Simulation summary

According to r2SCAN, Ge on Si's site next to N on Si's site in diamond cubic Si (Fd-3m) (in its lowest form at each charge) has a defect relaxation volume for q = 0 of -17.2 Å3, a dE_f/dε for biaxial strain in the (001) plane, tension positive, q = 0 of 132 meV/%, a strain derivative of the defect formation energy for uniaxial stress along [110] (tensile strain positive), charge state 0, minimum over defect orientations of 6 meV/% and a strain sensitivity of the defect formation energy under [110] uniaxial tensile stress, signed maximum over orientations (q = 0) of 118 meV/%. At the r2SCAN level, selenium on a lattice site (Se(C)) in diamond (C) (in its lowest form at each charge) shows a defect relaxation volume for q = 0 of 13.3 Å3, a dE_f/dε for biaxial strain in the (001) plane, tension positive, q = 0 of -670 meV/%, a strain derivative of the defect formation energy for uniaxial stress along [110] (tensile strain positive), charge state 0, minimum over defect orientations of -448 meV/% and a strain sensitivity of the defect formation energy under [110] uniaxial tensile stress, signed maximum over orientations (q = 0) of -213 meV/%.